Computed values

rev-vdW-DF2 gives the band of the N-H stretch of NH bonded to Hf and Si (one mode per cell) at the reacting site after the step N-H* + HfCl4 → N-HfCl3* + HCl on NH$_2$/H-terminated Si(100)-(2×1) (one of each per dimer, all NH$_2$ on the same side of the dimer row) (1.2 nm² surface cell) (remark: the product may have lower forms) an average length of the bonds undergoing the stretching vibration of 1.031 angstrom.
PBEsol gives the band of the Al-O stretch of OH bonded to Al (mixed with the bend of OH bonded to Al; motion of the slab's own bonds; the 2nd highest in wavenumber of 3 such; one mode per cell) on amorphous Al$_2$O$_3$ surface model (OH coverage = 7.2 nm⁻²) (1.1 nm² surface cell) (remark: one small patch, and a learned potential made the glass) an average length of the bonds undergoing the stretching vibration of 1.747 angstrom.
PBEsol predicts that the band of the O-H stretch of weakly hydrogen-bonded OH bonded to Si (2 modes per cell) at the reacting site before the step O-H* + HfBr4 → O-HfBr3* + HBr on α-cristobalite SiO2(101) with 4.9 single silanols per nm² (1.6 nm² cell) has an average length of the bonds undergoing the stretching vibration of 0.985 angstrom.
r²SCAN+rVV10 gives the band of the symmetric N-H stretch of hydrogen-bonded NH2 bonded to Si (the lower in wavenumber of 2 such; 2 modes per cell) at the reacting site after the step N-MoF5* + NH3 → N-MoF4(NH2)* + HF (earlier: MoF6 binds at N-H and loses F as HF; one surface proton had also moved) on β-Si$_3$N$_4$(0001) with 6.0 NH$_2$/nm² and 6.0 NH/nm² (1.5 nm² surface cell) (remark: the product may have lower forms) an average length of the bonds undergoing the stretching vibration of 1.014 angstrom, an interatomic force constant along the bond axis, from the Cartesian Hessian of 40.7 eV/Å² and a hydrogen-bond length from H to F or N of 2.17 Å.